DFT results

BaAuGa2Al (I-4m2, tetragonal) by r2SCAN meta-GGA → average DOS within approximately ±0.2 eV of the Fermi level 0.401 states/eV per atom
Be2ZnCdTe4 (Pc) by TASK → harmonic average of the effective mass of holes over crystal directions 0.369 m_e